formula & space group & case & theory & result \\
\hline
tetragonal PdZrAs$_{2}$ & P4/nmm, No. 129 & (100) surface plane, slab thickness = 7.7 Å & MGGAC & average DOS within approximately ±0.2 eV of the Fermi level 0.545 states/eV per atom \\
MgZr2In & I4/mmm & - & r2SCAN+SOC & average DOS within approximately ±0.2 eV of the Fermi level 0.853 states/eV per atom; average Fermi velocity 3.845 10⁵ m/s \\
monoclinic ordered Hf$_{0.5}$Zr$_{0.5}$VSe$_{4}$ & C2/m, No. 12 & two-dimensional crystal, 2L & rVV10 & average DOS within approximately ±0.2 eV of the Fermi level 0.488 states/eV per atom; spin polarization P close to the Fermi level 79.07 %; maximum atom-resolved spin moment 1.246 μ_B \\
hexagonal TiTaAl & P6$_{3}$/mmc, No. 194 & (10$\bar{1}$0) surface plane, slab thickness = 3.9 Å & HSE12 & average DOS within approximately ±0.2 eV of the Fermi level 0.647 states/eV per atom \\
tetragonal LaNi$_{4}$Si$_{2}$ & I4/mcm, No. 140 & (101) surface plane, slab thickness = 7.7 Å & DFT-r2SCAN & average DOS within approximately ±0.2 eV of the Fermi level 0.692 states/eV per atom \\
Y5CS5 & C2/m & (100) surface, 11.5 Å film & HSE12 & average DOS within approximately ±0.2 eV of the Fermi level 0.170 states/eV per atom \\
rhombohedral LaY$_{4}$Al$_{2}$ & R$\bar{3}$m, No. 166 & (10$\bar{1}$1) surface plane, slab thickness = 13.5 Å & HSE12s & average DOS within approximately ±0.2 eV of the Fermi level 1.058 states/eV per atom \\
TiTe2 & P63mc & sheet, 1 layer & HSE06+D3(BJ) & average DOS within approximately ±0.2 eV of the Fermi level 0.314 states/eV per atom \\
rhombohedral MgHfAs$_{2}$ & R3m, No. 160 & (11$\bar{2}$0) surface plane, slab thickness = 9.5 Å & optB88-vdW & average DOS within approximately ±0.2 eV of the Fermi level 0.207 states/eV per atom \\
orthorhombic Au$_{2}$ZnAl$_{2}$ & Pmmn, No. 59 & (010) surface plane, slab thickness = 8.7 Å & HISS+SOC & average DOS within approximately ±0.2 eV of the Fermi level 0.280 states/eV per atom \\
rhombohedral TaNb$_{2}$Co$_{9}$ & R$\bar{3}$m, No. 166 & (0001) surface plane, slab thickness = 18.5 Å & DFT-r2SCAN & average DOS within approximately ±0.2 eV of the Fermi level 0.488 states/eV per atom; spin polarization P close to the Fermi level -53.63 %; maximum atom-resolved spin moment 1.403 μ_B \\
hexagonal TiRuP & P$\bar{6}$2m, No. 189 & - & HLE17 & average DOS within approximately ±0.2 eV of the Fermi level 0.790 states/eV per atom \\